Within PET-OMat-S (machine-learned potential), BaCu2Sb2Se6 (P-1) is found to have a bulk modulus B of 14 GPa.
Within PBEsol+DMFT, a (100) slab of BaMnFeAs2 (I-4m2) (3.9 Å film) is found to have a largest lasting magnetic moment of any d shell in the paramagnetic regime of 3.759 μ_B and a largest instantaneous d-shell magnetic moment of 3.872 μ_B.
Within PET-OMat-S (machine-learned potential), NiRu3Co4Si3Ge (Pm) is found to have a cell volume per atom of 11.9 Å3/atom.
The (11-20) surface of MgCdSeTe (R3m) (6.6 Å film) was studied in HISS+SOC, where its calculated energy band gap equals 2.91 eV.
Within LDA, RbKZn2P2 (P-3m1) is found to have a hole effective mass mh* harmonically averaged over directions of 0.170 m₀.
Within HSE, AlSb (F-43m) is found to have a calculated max. energy gap near EF of 1.843 eV and a calculated electronic gap between occupied and empty levels of 1.843 eV. In experiments on AlSb (F-43m), the band gap is 1.6 eV (zincblende, 0 K).
Within HISS+SOC, the (001) surface of Pb2PdCl6 (P21/c) (8.1 Å film) is found to have a calculated lowest direct band-gap energy E_dir of 3.855 eV.
Within r²SCAN, a (11-20) slab of TaCrGaC (P-3m1) (4.5 Å film) is found to have a vacuum work function of 3.99 eV.
Within r2SCAN+D3(BJ), Sn on the Pd site in HfPd2Te6 (P-3m1) (1 in 8) is found to have a substitutional energy of 0.49 eV.
Cd substituting for Zn in Zr3IrRhAuZn3 (P3) (1 in 9) was studied in GGA-PBEsol, where its substitutional energy equals 0.50 eV.
A (10-10) slab of ScCoGe (P-62m) (11.0 Å film) was studied in LDA, where its density of states within about 0.2 eV of the Fermi energy equals 0.872 states/eV per atom.
A (0001) slab of iron (R-3m) (7.7 Å film) was studied in EAM (force field), where its surface energy σ equals 1.42 J/m^2. Experiment gives Fe (Im-3m) a mean surface energy of 2.1 J/m² (generally measured just below the melting point).
Within LAK, Sb on the Bi site (site 2 of 3) in Bi2Te (P-3m1) (1 in 24) (remark: doubtful: it includes the strain energy of another functional's geometry) is found to have a substitutional energy of 0.29 eV.
Within HSE12s, a (010) slab of MgRhSi2 (Cmcm) (8.9 Å film) is found to have a density of states within about 0.2 eV of the Fermi energy of 0.279 states/eV per atom.
Within r2SCAN+SOC, Sn substituting for Nb in NbAu2 (P6/mmm) (1 in 9) is found to have a density of states within about 0.4 eV of the Fermi energy of 0.448 states/eV per atom.
A (100) slab of SrIrGe3 (I4mm) (6.7 Å film) was studied in GGA-PBEsol, where its surface energy σ equals 1.03 J/m^2.
Within HSE06+D3, an isolated sheet of Hf3Se4Te2 (C2/m) (1 layer) is found to have a calculated lowest direct band-gap energy E_dir of 0.892 eV.
Ir3Sn4 (R-3m) was studied in PET-OMAD-S (machine-learned potential), where its cell volume per atom equals 20.1 Å3/atom.
Within r²SCAN, NbV2C2 (R-3m) is found to have a density of states within about 0.2 eV of the Fermi energy of 0.497 states/eV per atom, a modulus of rigidity (Hill average) of 136.6 GPa, a polycrystalline Young's modulus (Hill) of 345.3 GPa, an elastic tensor component C11 of 481.6 GPa, an elastic tensor component C12 of 112.6 GPa and an elastic tensor component C13 of 142.6 GPa.
Within HISS, neutral antisite Al on the Pt sublattice in Rh2PtAl (I-4m2) (32-atom cell) is found to have a density of states within about 0.4 eV of the Fermi energy of 0.534 states/eV per atom.
BaPdCuSb2 (P4/nmm) was studied in r²SCAN, where its unit-cell parameter a equals 4.714 angstrom and its lattice parameter c equals 10.88 angstrom.
Within WC, a (100)-oriented film of PdZrAs2 (about 8 Å thick (on the ordered crystal's own axes), with Pt for the outermost Pd) is found to have a density of states within about 0.2 eV of the Fermi energy of 0.666 states/eV per atom.
A (110) slab of AuCuSi (F-43m) (4.0 Å film) was studied in LDA (remark: doubtful), where its density of states within about 0.2 eV of the Fermi energy equals 0.434 states/eV per atom.
Zr substituting for Ta in TaCo2Cu (P4/mmm) (1 in 8) was studied in vdW-DF3-opt1 (remark: doubtful: the average over energy may be far from the value at the Fermi level itself, and can even change the other way), where its density of states within about 0.4 eV of the Fermi energy equals 0.404 states/eV per atom.
Sr on the K site in vacancy-ordered double perovskite potassium hexachlorotitanate (1 in 8) was studied in MVS, where its M_tot per cell equals 0.982 μ_B and its largest atomic spin magnetic moment equals 0.254 μ_B.
Within GGA-PBEsol, a (110) slab of ZrWO4 (I41/amd) (3.5 Å film) is found to have a vacuum work function of 3.45 eV.
Within r²SCAN, the (110) surface of La2AgCu (P4/mmm) (7.9 Å film) is found to have a density of states within about 0.2 eV of the Fermi energy of 1.036 states/eV per atom.
Within AM05, Nb2RhAl3 (P63/mmc) is found to have a density of states within about 0.4 eV of the Fermi energy of 0.598 states/eV per atom.
C substituting for S in 1T-NbS2 (P-3m1) (12.5% C) was studied in optB86b-vdW, where its density of states within about 0.4 eV of the Fermi energy equals 0.363 states/eV per atom.
Within PET-OMAD-S (machine-learned potential), a (100) slab of SrAg2Te2 (I4/mmm) (4.2 Å film) is found to have a surface energy σ of 0.41 J/m^2.
The (010) surface of BeCdHgTe3 (Cm) (6.5 Å film) was studied in PET-MAD-S 1.6 (machine-learned potential), where its surface energy σ equals 0.27 J/m^2.
Within r2SCAN+D3(BJ), a neutral Rh vacancy in Ag2RhCl6 (R-3) (36-atom cell, from the pure elements) is found to have an energy of formation of 3.00 eV.